* KNa2Li2Bi4 (space group Cm): r2SCAN+rVV10 formation energy -0.40 eV atom⁻¹
* LuCu5 (space group F-43m): r2SCAN electron-phonon resistivity at 300 K 23.4 micro-ohm cm